Calculations on the V_Ga–Hᵢ pair in hexagonal GaN (charge 0, spin 1, about Cs symmetry, nucleus: Ga with 4 N at 1.93 to 1.95 Å, 1.93 Å from the atom with the most spin, mean of 2 alike, the higher in isotropic coupling's size of 2 such) with HSE06 (remark: the isotropic part lacks core polarization) yield a smallest-magnitude principal value of the ⁶⁹Ga hyperfine tensor of -50.2 MHz, a middle principal value of A(⁶⁹Ga) by magnitude of -50.7 MHz and a largest-magnitude principal value of the ⁶⁹Ga hyperfine tensor of -51.6 MHz.